r²SCAN on HSE06 geometries predicts that a complex of substitutional Si on the Al site and substitutional Si on the Al site in alpha-Al2O3 (space group R-3c, rhombohedral) (charge -1, spin 1/2, about C3 symmetry, nucleus: O with 4 Al at 1.87 to 1.98 Å, 2.69 Å from the atom with the most spin, mean of 3 alike) (remark: this charge is never the stable one) has a quadrupole coupling eQVzz/h of ¹⁷O of 2.18 MHz and a net spin on the atom (in its Voronoi cell) of 0.064 electrons.
r²SCAN on HSE06 geometries gives a complex of substitutional W on the Hf site and substitutional Al on the Zr site in HfO4Zr (space group Pc, monoclinic) (polar orthorhombic phase, Hf and Zr in alternate (001) planes, charge 0, spin 1/2, about C1 symmetry, nucleus: O with 1 W at 1.91 Å, 1 Hf at 2.23 Å and 1 Zr at 2.23 Å, 1.91 Å from the atom with the most spin) a quadrupole coupling eQVzz/h of ¹⁷O of 3.02 MHz and a net spin on the atom (in its Voronoi cell) of 0.032 electrons.
r²SCAN on HSE06 geometries predicts that substitutional Se on the O site in monoclinic HfO2 (charge -1, spin 1/2, on the O site with 3 Hf at a mean 2.08 Å, about C1 symmetry, nucleus: O with 4 Hf at 2.13 to 2.27 Å, 2.13 Å from the atom with the most spin) has a quadrupole coupling eQVzz/h of ¹⁷O of -0.34 MHz and a net spin on the atom (in its Voronoi cell) of 0.072 electrons.
r²SCAN on HSE06 geometries gives a complex of substitutional Nb on the Zr site and substitutional Ge on the Zr site in monoclinic O2Zr (charge -2, spin 1/2, about C1 symmetry, nucleus: O with 1 Ge at 2.02 Å, 1 Zr at 2.05 Å and 1 Nb at 2.06 Å, 2.06 Å from the atom with the most spin) a quadrupole coupling eQVzz/h of ¹⁷O of 2.13 MHz and a net spin on the atom (in its Voronoi cell) of 0.034 electrons.
r²SCAN on HSE06 geometries predicts that Al on Si's site next to a vacancy of O in HfSiO4 (space group I41/amd) (charge 0, spin 1/2, about Cs symmetry, nucleus: O with 1 Al at 1.72 Å and 2 Hf at 2.11 to 2.13 Å, 1.72 Å from the atom with the most spin) (remark: the sign means little, as η is near 1) has a quadrupole coupling eQVzz/h of ¹⁷O of -2.43 MHz.